Computed values

Task: estimate the rev-vdW-DF2 result for POF₃* on Ru(0001) (remark: this method missed its lab check on binding energies; some starts fell apart, so it may be short-lived).
Answer: harmonic free energy of adsorption at 10 Pa (200 °C) 0.27 eV, harmonic free energy of adsorption at 10 Pa (300 °C) 0.52 eV and harmonic free energy of adsorption at 10 Pa (400 °C) 0.76 eV

Q: What does RPBE ΔSCF on r2SCAN+rVV10 geometries give for a Cl atom (bonded to 3 Co of the surface) of reacted ClF3 (split into Cl (on Co) and 3 × F (on Co)) on bare Co(0001) surface (θ = 1.19 nm⁻²) (remark: its lab check passed, but had no case like this; other products may be lower)?
A: The core-level Cl 2p3/2 binding energy (from the Fermi level, calibrated to one measured line) is 198.62 eV.

Task: estimate the r2SCAN on r2SCAN+rVV10 geometries result for a surface O atom (bonded to H and 3 Al; donating an H bond to O; 0.1 Å below the adsorbate-free surface's top heavy atom) beside reacted CF3COOH (split into C2F3O2 (on Al) and H (on O)) on clean α-Al₂O₃(0001) surface (θ = 0.73 nm⁻²) (remark: other products may be lower).
Answer: Bader charge of O (ground state) -1.58 e and Bader charge of O (with the core hole, counting its charge) -0.95 e

Q: What does LAK on r2SCAN geometries give for InP (F-43m) at a substitutional Mg doping level of 7.3×10²⁰ cm⁻³ (In-site dopant fraction x = 3.7%) (neutral dopant repeated periodically, cell clamped at the dopant-free r2SCAN+rVV10 lattice, SO coupling ignored) (remark: not checked against measurements)?
A: The Fermi level below the valence band edge (undoped host with as many holes in jellium) is 0.184 eV.

Task: estimate the PBEsol result for diffusion of the Si vacancy along the (103)[010] symmetric tilt grain boundary in C11b WSi2 (remark: not checked against measurements).
Answer: migration barrier (along [010]) 1.09 eV, migration barrier (along [-301]) 1.59 eV, migration barrier in the easiest direction minus the bulk's 0.42 eV and migration barrier in the easiest direction minus the bulk's, plus the segregation energy -1.13 eV

Q: What does PBEsol give for Ruddlesden-Popper Sr2TiO4 ((001) film at -2% biaxial strain, space group I4/mmm) (remark: not checked against measurements)?
A: The strain energy relative to the stress-free cell is 69.7 meV per formula unit and the mean in-plane stress (positive if tensile) is -6.2 GPa.

Task: estimate the r2SCAN+rVV10 result for the band of the skeletal bend at Hf bonded to seven O (mixed with the skeletal bend at Mo bonded to Cl and four O; 3 modes per cell) at the reacting site after the step O-H* + MoO2Cl2 → O-MoO2Cl* + HCl on hydroxylated m-HfO₂(1̄11) with 2.3 terminal and 2.3 bridging OH groups per nm² (1.3 nm² per periodic cell) (remark: not checked against measurements; the product may have lower forms; less sure, as it couples to atoms that were held).
Answer: infrared intensity (per cell, field normal to the surface) 37 km/mol

Task: estimate the a collision-limit estimate on r2SCAN-D4//PBE0-D3(BJ) result for the gas-phase reaction ZnH(iBu) → ZnH + iBu (remark: not checked against measurements).
Answer: log10 of an upper bound on the high-pressure rate constant in s⁻¹ (200 °C) -11.0, log10 of an upper bound on the high-pressure rate constant in s⁻¹ (300 °C) -5.9 and log10 of an upper bound on the high-pressure rate constant in s⁻¹ (400 °C) -2.2

Q: What does HSE06 + Boltzmann transport with a constant mean free path give for NaPd3O4 [Pm-3n] (r2SCAN structure) (remark: the same calculation in r2SCAN missed its lab check)?
A: The apparent carrier density from the size of the mean Hall coefficient at 295 K is 6.28 ×10²² cm⁻³ and the Hall mobility at 295 K per nm of mean free path is 0.446 cm²/(V s).

Q: What does r2SCAN+rVV10 give for Sr-doped polar orthorhombic HfO₂ (Pca2₁) with Sr on 3.12% of cation sites and charge-compensating vacancies on 1.56% of O sites (cell and ions relaxed to zero stress, single Hf₃₁SrO₆₃ SQS cell)?
A: The density is 10.312 g/cm³ and the effective polar phonon frequency is 306 cm-1.

Q: What does r2SCAN give for the Te-C pair (Te_{Si}–Cᵢ) in diamond cubic elemental silicon [Fd3̄m, No. 227] (in the q = +2 charge state) (remark: such values missed their lab check; one k-point can split like atoms by about 0.3 eV; the frozen core may make Si's shifts 10 to 20% too large)?
A: The initial-state Si 2p binding-energy shift from the perfect crystal (one atom 4.8 Å from the defect's centre) is 0.38 eV, the initial-state Si 2p binding-energy shift from the perfect crystal (one atom 5.0 Å from the defect's centre) is 0.36 eV and the initial-state Si 2p binding-energy shift from the perfect crystal (one atom 5.5 Å from the defect's centre) is 0.61 eV.

Q: What does LAK + Boltzmann transport with a constant mean free path give for Nb₃S₄ [P6₃/m, No. 176] (cell and coordinates from the r²SCAN meta-GGA) (remark: not checked against measurements)?
A: The transverse orbital magnetoresistance Δρ/ρ (averaged over three axes, with field times mean free path at 100 T nm) is 1.9 %, the transverse orbital magnetoresistance Δρ/ρ (averaged over three axes, with field times mean free path at 1000 T nm) is 77 %, the longitudinal orbital magnetoresistance Δρ/ρ (averaged over three axes, with field times mean free path at 100 T nm) is 0.99 % and the longitudinal orbital magnetoresistance Δρ/ρ (averaged over three axes, with field times mean free path at 1000 T nm) is 31 %.

Q: What does r2SCAN ΔSCF on r2SCAN+rVV10 geometries give for an O atom (in H3O4Ru; bonded to Ru) of reacted RuO4 (split into ORu (on C and Si) and 3 × OH (with H from the slab, on Si)) on (0001) face of SiC (4H polytype) in which every outermost silicon atom carries one hydrogen atom (θ = 1.02 nm⁻²) (remark: not checked against measurements; other products may be lower)?
A: The core-level O 1s binding-energy shift (relative to O bonded to Ru in gaseous RuO4) is -5.13 eV, the initial-state part of the O 1s shift (relative to O bonded to Ru in gaseous RuO4) is -2.84 eV and the final-state (screening) part of the O 1s shift (relative to O bonded to Ru in gaseous RuO4) is -2.29 eV.

Task: estimate the RPBE//rev-vdW-DF2 result for H atom adsorbed on Mo(110) at a Cl precoverage of 8.0 nm⁻² (slab cell with a surface area of 1.12 nm²) (remark: the same calculation in rev-vdW-DF2 missed its lab check on clean surfaces).
Answer: formation energy (against H2(g)) -0.30 eV and change in adsorption energy from the clean surface (positive if weaker) 0.28 eV

Task: estimate the r2SCAN-D4//PBE0-D3(BJ) result for gaseous CoO.
Answer: energy of the broken-symmetry doublet relative to the quartet 63.8 kJ/mol

Q: What does HSE06-D3(BJ)//r2SCAN+rVV10 give for the reaction [C6H6N]* + MoCl5 → Cl* + [C6H6N]MoCl4 at a full inhibitor layer of aniline (bound by aniline + OH* → C6H6N* + H2O; 3.9 per nm²), less one molecule per cell, on amorphous Ta₂O₅ surface with an OH density of 4.7 nm⁻² (in-plane cell area 1.27 nm²) (remark: not checked against measurements; in the adsorbed product the ligand only bridges to the surface; one patch of a glass that a learned potential made; the slab has a lower form)?
A: The reaction energy (from the separated reactants to the adsorbed products) is -0.73 eV.

Task: estimate the RPBE//rev-vdW-DF2 result for CCCC* on Al/Sc-terminated Al₃Sc(111) (remark: the same calculation in rev-vdW-DF2 missed its lab check).
Answer: formation energy (against CH4(g) and H2(g)) 8.10 eV

Q: What does RPBE//rev-vdW-DF2 give for CHCC(C)CHCHC(ads) → CCHCHC(C)CC(ads) + H(ads) on the Ir(211) surface (remark: not checked against measurements)?
A: The reaction energy (each species adsorbed separately) is 0.11 eV.

Task: estimate the ωB97M-V//ωB97X-D3(BJ) result for gaseous In(EtCp)Me (name: (ethylcyclopentadienyl)(methyl)indium).
Answer: In 5s share of the extra electron's orbital in the rearranged anion 35 %, C 2p share of the extra electron's orbital in the rearranged anion 30 %, In 5p share of the extra electron's orbital in the rearranged anion 24 %, C 2s share of the extra electron's orbital in the rearranged anion 4 %, share of the extra electron's orbital in the rearranged anion that lies outside the free atoms' occupied shells 4 % and root-mean-square radius of the extra electron's orbital in the rearranged anion 2.2 Å

Q: What does LDA give for Dy-doped wurtzite AlN with Dy on 8.33% of cation sites (cell and ions relaxed to zero stress, single Al₄₄Dy₄N₄₈ SQS cell)?
A: The static permittivity perpendicular to c (at fixed strain) is 8.76 and the static permittivity along c (at fixed strain) is 10.61.

Task: estimate the a collision-limit estimate on ωB97M(2)//PBE0-D3(BJ) result for the gas-phase reaction ZnF → Zn + F (remark: not checked against measurements).
Answer: log10 of an upper bound on the high-pressure rate constant in s⁻¹ (200 °C) -17.1, log10 of an upper bound on the high-pressure rate constant in s⁻¹ (300 °C) -11.6 and log10 of an upper bound on the high-pressure rate constant in s⁻¹ (400 °C) -7.7

Task: estimate the r2SCAN+rVV10 result for HNEtMe adsorbed on bare CoSi2(111), ending in a Si-Co-Si trilayer (coverage 0.91 per nm², intact).
Answer: shortest bond from adsorbate N to surface Si 1.96 Å, largest change in C-N bond length on adsorption 0.046 Å, largest change in C-H bond length on adsorption -0.016 Å and largest change in N-H bond length on adsorption 0.010 Å

Task: estimate the transition-state theory on HSE06-D3(BJ)//r2SCAN+rVV10 with a ωB97M-V cluster correction result for the etch step (*O)2SiF(OH) + HCl(g) → (*O)2SiClF + H2O(g) (HCl replacing OH) on α-quartz SiO₂(0001) surface with 9.7 geminal OH groups per nm² (A_cell = 1.44 nm²) (remark: r2SCAN+rVV10 missed its lab check on barriers).
Answer: log10 of the rate of crossing the barrier in s⁻¹ (from the gas at 1 Torr, per free site, 25 °C) -14.9, log10 of the rate of crossing the barrier in s⁻¹ (from the gas at 1 Torr, per free site, 250 °C) -7.7, log10 of the rate of crossing the barrier in s⁻¹ (from the gas at 1 Torr, per free site, 600 °C) -3.9, log10 of the rate constant of crossing the barrier in s⁻¹ (from the adsorbed state, 25 °C) -8.8 and log10 of the rate constant of crossing the barrier in s⁻¹ (from the adsorbed state, 250 °C) 0.0

Task: estimate the PBEsol result for Dy-doped wurtzite GaN with Dy on 8.33% of cation sites (cell and ions relaxed to zero stress, single Ga₄₄Dy₄N₄₈ SQS cell) (remark: the same calculation in r2SCAN+rVV10 missed its lab check).
Answer: optical permittivity perpendicular to c 6.10 and optical permittivity along c 6.27